dissociation step *Rh(CH$_{2}$CHCH$_{2}$)(CO)$_{2}$ → *Rh(CO)$_{2}$ + *CH$_{2}$CHCH$_{2}$ on H/Rh(211) with 11.2 H atoms per nm² already on the surface, 1.07 nm² surface supercell by rev-vdW-DF2 (remark: this method missed its lab check on clean surfaces' barriers) => forward activation barrier from the adsorbed reactant 0.43 eV, E$_{TS}$ relative to the gas-phase reactant -2.91 eV
H$_{2}$* → 2 H* on MeCp-precovered Ir(211) (2.2 MeCp nm⁻²), 1.82 nm² surface supercell by optB88-vdW//rev-vdW-DF2 (remark: the same calculation in rev-vdW-DF2 missed its lab check on clean surfaces' barriers; it may split as it lands; the barrier may be too high, as the path starts above the reactants' lowest state; the saddle is mainly another motion than the bond's breaking) => forward activation barrier from the adsorbed reactant 0.41 eV